Calculated properties

PBEsol + Landauer transport run on Cu_Ni at the Σ5(310)[001] STGB in NiAl (CsCl structure), solute concentration per unit boundary area: 1.29 nm⁻² (remark: the same calculation in r2SCAN missed its lab check on pure metals' clean boundaries; may not be converged) finished: change in specific resistance relative to the clean grain boundary = 0 fΩ m², Sharvin-corrected specific resistance = 0.556 fΩ m², ⟨R⟩, average electron reflection probability = 35.9 %, areal Landauer conductance = 0.6453 ×10¹⁵ S/m²
LDA on r²SCAN+rVV10 geometries run on MFM capacitor at 0 V (ferroelectric: Pca21 Hf0.5Zr0.5O2 (001), both electrodes: Ni (001)), 8-cation-plane slab with ordered cations, fcc Ni epitaxially strained to the slab, atomically abrupt contacts, no domain walls, zero of polarization at cubic fluorite (remark: the same calculation in HSE06 missed its lab check) finished: electron Schottky barrier height with polarization pointing away from the interface = 1.79 eV, φBn at the interface where P points from the film into the electrode = 1.95 eV, EF − EV at the interface that the polarisation points away from = 2.19 eV, hole injection barrier at the electrode to which the polarization points = 2.04 eV
CCSD(T) with measured sublimation enthalpies and rev-vdW-DF2's formation energy of the solid run on reaction TiCpCl3(g) + 12 Al(CH3)2Cl(g) → Al3Ti(s) + 6 Al(CH3)Cl2(g) + 3 AlCl(g) + 5/2 C2H2(g) + 18 CH3(g) finished: enthalpy change of the reaction at 298 K = 40.30 eV
r²SCAN+rVV10 on r²SCAN geometries run on Li atom dissolved interstitially in amorphous Si4O5N2, defect charge 0, energetically preferred site of each cell, arithmetic mean over cells (remark: not checked against measurements; a learned potential made the glass; charge or spin leaves the guest in some cells) finished: E_sol vs. bulk Li = -1.13 eV, solution energy (atomic Li reference) = -2.75 eV
r²SCAN+rVV10 run on polar orthorhombic (Pca2_1) HfO2, Zr on 50% of cation sites, dopants filling adjacent cation planes in turn, planes normal to the polar phase's c axis, Hf16Zr16O64 simulation cell under stress-free conditions, homogeneous 180° switching with the roles of the ferroelectric and spacer layers reversed (remark: another path to the same state is lower) finished: transition-state volume per cation = 35.83 Å^3, calculated bandgap (at the transition state) = 5.11 eV
DD-RSH-CAM run on rocksalt magnesium oxide, Au at the Mg position (remark: this method missed its lab check on levels) finished: emission linewidth at 300 K for hole capture by the -1 charge state = 0.81 eV
scalar-relativistic PBE0 run on Si–Hg pair (neutral atoms, isolated), lowest-lying state found, central collision (b = 0), energy in the centre-of-mass frame (remark: not checked against measurements) finished: closest-approach distance at 1000 eV = 0.582 Å, closest-approach distance at 3000 eV = 0.4066 Å
transition-state theory on RPBE//r²SCAN+rVV10 run on NH2/H-terminated Si(100)-(2×1) (one of each per dimer, all NH2 on the same side of the dimer row), reaction N-H* + GaMe3 → N-GaMe2* + CH4 (first ligand exchange), lateral cell size 1.18 nm² (remark: r2SCAN+rVV10 missed its lab check on barriers) finished: log10 of the gas-surface reaction rate per available site (s⁻¹) at a reactant partial pressure of 1 Torr and 100 °C = -15.1, log10 of the gas-surface reaction rate per available site (s⁻¹) at a reactant partial pressure of 1 Torr and 200 °C = -11.9, log10 of the gas-surface reaction rate per available site (s⁻¹) at a reactant partial pressure of 1 Torr and 300 °C = -9.8, log10 of the gas-surface reaction rate per available site (s⁻¹) at a reactant partial pressure of 1 Torr and 400 °C = -8.3
a collision-limit estimate on r²SCAN-D4//PBE0-D3(BJ) run on gas-phase reaction Al(CF3)3 → Al(CF3)2 + CF3 (remark: not checked against measurements) finished: log₁₀ of the upper-bound high-pressure-limit rate coefficient in s⁻¹ at 200 °C = -11.5, log₁₀ of the upper-bound high-pressure-limit rate coefficient in s⁻¹ at 300 °C = -6.0, log₁₀ of the upper-bound high-pressure-limit rate coefficient in s⁻¹ at 400 °C = -2.2
r²SCAN+SOC run on D019 MoIr3 (remark: not checked against measurements) finished: electron-phonon coupling parameter = 0.400, transport electron-phonon coupling constant λtr along a = 0.404, λtr along the c axis = 0.422, logarithmic average phonon frequency ω_log = 18.8 meV
B2GP-PLYP-D3(BJ)//ωB97X-D3(BJ) run on gas-phase dissociative ionization e⁻ + Hf(NH2)(NMe2)2 → Hf(NMe2)2⁺ + NH2 + 2 e⁻ (remark: not checked against measurements) finished: minimum energy thermochemically required for the reaction at 0 K = 9.98 eV
DFT (PBEsol) run on HfO2, tetragonal, S.G. P42/nmc, in-plane lattice fixed to the polar phase's (111) plane at -3% biaxial strain, most stable orientation of this phase (remark: the same calculation in r2SCAN+rVV10 missed its lab check; the tetragonal cell is distorted, and is tetragonal only on average) finished: energy difference from the polar Pca2_1 film, E − E_film(Pca2_1) = -21.9 meV per formula unit
ωB97X-D3(BJ) run on transition state of the gas-phase reaction Mo(CO)5 + cyclo[NHSiH2NHSiH2] → MoH(cyclo[NSiH2NHSiH2])(CO)5, singlet path; second reactant: a molecular model of a silazane ring of two Si; surface modeled: silicon nitride finished: length of the H-N bond being cleaved = 1.68 Å, Mayer bond order for the H-N bond being cleaved = 0.13, forming Mo–H bond length = 1.70 Å, Mayer bond order of the incipient Mo···H bond = 0.59, forming Mo–N bond length = 2.18 Å, Mayer bond order of the incipient Mo···N bond = 0.50
ωB97M-V//PBE0-D3(BJ) run on gas-phase reaction Ga(OMe)3 + H2O → Ga(OH)(OMe)2 + MeOH (remark: not checked against measurements; the saddle lies below the separated products; the reactants first form a complex; the barrier from the reactants' complex may be much higher) finished: enthalpy of activation at 298 K (one step, relative to separated reactants) = -36.2 kJ/mol, Gibbs free energy of activation at 298 K and 1 bar (one step, relative to separated reactants) = 10 kJ/mol, Gibbs free energy of activation at 500 K and 1 bar (one step, relative to separated reactants) = 41 kJ/mol, Gibbs free energy of activation at 700 K and 1 bar (one step, relative to separated reactants) = 71 kJ/mol
HSE06 on r²SCAN+rVV10 geometries run on Ga:ZrO2 in the antipolar Pbca phase, 12.5 cation% Ga, with compensating V_O on 3.12% of O sites, cell and ions relaxed to zero stress, single Zr28Ga4O62 SQS cell (remark: not checked against measurements; the polar phase is strongly distorted) finished: relative energy with respect to the ferroelectric Pca2_1 phase = 39.0 meV per formula unit
r²SCAN+rVV10 with HSE06 band edges run on cubic zinc telluride (F-43m, cubic), Sn at the Te position, under the most favourable growth conditions for the dopant, Δμ_Sn = 0 eV and Δμ_Te = -1.07 eV relative to the elemental phases (remark: not checked against measurements) finished: formation energy in the +2 charge state with the Fermi level at the valence band maximum = 1.58 eV, formation energy in the +1 charge state with the Fermi level at the valence band maximum = 1.57 eV, formation energy in the 0 charge state with the Fermi level at the valence band maximum = 1.95 eV, formation energy in the -1 charge state with the Fermi level at the valence band maximum = 2.91 eV, formation energy in the -2 charge state with the Fermi level at the valence band maximum = 4.42 eV, formation energy (EF = Eg/2) = 1.75 eV